Compound  Symmetry  Functional  Result
wolframite indium orthotantalate  P2/c  r2SCAN, with faces that a learned potential relaxed and DFT didn't  E_f (5 nm NP, from slabs relaxed by MLIP, not DFT) -2.498 eV atom⁻¹
4H-SiC grown at T = 2200 °C with anion share 1 and doped with Al to 10^20.45 cm^-3  -  HSE06 with charged-cell correction  acceptor ionization energy EA 0.213 eV